{"compound": "NbAs", "space_group": "R3m, #160", "system": "cell parameters taken from ZrAs", "method": "r2SCAN", "density of states within about 0.2 eV of the Fermi energy [states/eV per atom]": 1.037, "average band velocity magnitude at EF [10⁵ m/s]": 2.867, "directionally averaged bare plasma frequency [eV]": 3.693, "ωp (basal plane) [eV]": 3.677, "ωp ∥ c [eV]": 3.726, "direction-averaged ρλ [10⁻¹⁶ Ω m²]": 11.37}
{"compound": "Mo₂SSe₂Te", "space_group": "P3m1, #156", "system": "cell parameters taken from Sn₂SSe₂Te", "method": "r2SCAN+rVV10", "density of states within about 0.2 eV of the Fermi energy [states/eV per atom]": 0.543, "spin polarisation of the electronic states near the Fermi level [%]": 95.13, "maximum atom-resolved spin moment [μB]": 1.919}
{"compound": "A15 V3Pb", "space_group": "Pm-3n", "method": "BLYP", "density of states within about 0.2 eV of the Fermi energy [states/eV per atom]": 1.625}
{"compound": "GaZnSr", "space_group": "P6₃/mmc, #194", "method": "HSE06", "remark": "doubtful: it relaxed to a cell whose proportions differ from the given one's by over 8%", "density of states within about 0.2 eV of the Fermi energy [states/eV per atom]": 0.529, "VRH shear modulus G [GPa]": 28.97, "Young's modulus (Voigt–Reuss–Hill average) [GPa]": 69.43, "single-crystal elastic constant C11 [GPa]": 98.82, "single-crystal elastic constant C12 [GPa]": 18.20, "single-crystal elastic constant C13 [GPa]": 24.97}
{"compound": "CuSn", "space_group": "R-3m, #166", "method": "vdW-DF-cx", "density of states within about 0.2 eV of the Fermi energy [states/eV per atom]": 0.360, "average band velocity magnitude at EF [10⁵ m/s]": 12.43, "total-energy difference E − E_P63/mmc [meV/atom]": 161.0}
{"compound": "rhombohedral CuLaO₃", "system": "uniaxial [0001] strain of -2.4%", "method": "r2SCAN", "density of states within about 0.2 eV of the Fermi energy [states/eV per atom]": 0.253, "energy relative to the unstrained structure [meV/atom]": 4.685, "uniaxial tensile stress (negative in compression) [GPa]": -5.462}
{"compound": "Z phase (CrNbN)", "system": "uniaxial [001] strain of +1%", "method": "LDA", "density of states within about 0.2 eV of the Fermi energy [states/eV per atom]": 0.366, "energy relative to the unstrained structure [meV/atom]": 1.615, "uniaxial tensile stress (negative in compression) [GPa]": 5.049}
{"compound": "NbTa₂AsB₂", "space_group": "Amm2, #38", "method": "HSE06", "remark": "doubtful: this method may have relaxed the cell to another structure than the given one", "density of states within about 0.2 eV of the Fermi energy [states/eV per atom]": 0.378}
{"compound": "SrMg3La2", "space_group": "P4/mmm", "method": "optPBE-vdW", "density of states within about 0.2 eV of the Fermi energy [states/eV per atom]": 0.955, "directionally averaged bare plasma frequency [eV]": 2.623, "ωp (basal plane) [eV]": 2.728, "ωp ∥ c [eV]": 2.401, "direction-averaged ρλ [10⁻¹⁶ Ω m²]": 23.15, "ab-plane ρ × λ [10⁻¹⁶ Ω m²]": 22.49}
{"compound": "SnCd₄Sb", "space_group": "P4/mmm, #123", "system": "cell parameters taken from Mg₄SnSb", "method": "HSE06", "density of states within about 0.2 eV of the Fermi energy [states/eV per atom]": 0.340}
{"compound": "Pt₂Zr₃Hf", "space_group": "P4mm, #99", "method": "r2SCAN+SOC", "density of states within about 0.2 eV of the Fermi energy [states/eV per atom]": 0.518}
{"compound": "CuNiCaLa", "space_group": "Amm2, #38", "method": "HSE06", "density of states within about 0.2 eV of the Fermi energy [states/eV per atom]": 0.599}
{"compound": "TaNb3C2As2", "space_group": "P3m1", "system": "on the lattice of TaNb3C2P2", "method": "LDA", "density of states within about 0.2 eV of the Fermi energy [states/eV per atom]": 0.308}
{"compound": "Mo₂CSi", "space_group": "Imm2, #44", "method": "HSE03", "remark": "doubtful: the cells may differ in a second way, such as a distortion that only some of them made, so their differences needn't come from the stated change", "density of states within about 0.2 eV of the Fermi energy [states/eV per atom]": 0.460, "average band velocity magnitude at EF [10⁵ m/s]": 4.567}
{"compound": "AgPdHf₂", "space_group": "Fm-3m, #225", "method": "r2SCAN", "density of states within about 0.2 eV of the Fermi energy [states/eV per atom]": 1.062, "average band velocity magnitude at EF [10⁵ m/s]": 3.869}
{"compound": "TiHfN₂", "space_group": "P-3m1, #164", "method": "HSE06", "density of states within about 0.2 eV of the Fermi energy [states/eV per atom]": 0.268}
{"compound": "Al₃Pt₂", "space_group": "I4/mmm, #139", "method": "HSE06", "density of states within about 0.2 eV of the Fermi energy [states/eV per atom]": 0.192}
{"compound": "Co₂LaGe₂", "space_group": "I4/mmm, #139", "method": "PBEsol", "density of states within about 0.2 eV of the Fermi energy [states/eV per atom]": 0.888}
{"compound": "ZrTe", "space_group": "Fm-3m", "method": "r2SCAN", "density of states within about 0.2 eV of the Fermi energy [states/eV per atom]": 1.016, "average band velocity magnitude at EF [10⁵ m/s]": 5.923, "total-energy difference E − E_P-6m2 [meV/atom]": 429.7}
{"compound": "ScVB4", "space_group": "P6/mmm", "method": "PBEsol", "density of states within about 0.2 eV of the Fermi energy [states/eV per atom]": 0.198, "VRH shear modulus G [GPa]": 246.0, "Young's modulus (Voigt–Reuss–Hill average) [GPa]": 552.4, "single-crystal elastic constant C11 [GPa]": 622.4, "single-crystal elastic constant C12 [GPa]": 68.30, "single-crystal elastic constant C13 [GPa]": 99.26}
{"compound": "cubic Ni₄N", "method": "optB88-vdW+SOC", "density of states within about 0.2 eV of the Fermi energy [states/eV per atom]": 1.595, "maximum atom-resolved spin moment [μB]": 0.609, "maximum on-site orbital magnetic moment (absolute value) [μB]": 0.092}
{"compound": "Nb₂TaS₂Se₄", "space_group": "P3m1, #156", "system": "cell parameters taken from TaPt₂S₂Se₄", "method": "r2SCAN", "density of states within about 0.2 eV of the Fermi energy [states/eV per atom]": 0.758}
{"compound": "Al₅PtCu₄", "space_group": "P4/mmm, #123", "method": "rSCAN", "density of states within about 0.2 eV of the Fermi energy [states/eV per atom]": 0.240}
{"compound": "Al₃CuIrMo₃", "space_group": "P3m1, #156", "method": "r2SCAN+rVV10", "remark": "doubtful: the average over energy may be far from the value at the Fermi level itself, and can even change the other way", "density of states within about 0.2 eV of the Fermi energy [states/eV per atom]": 0.454}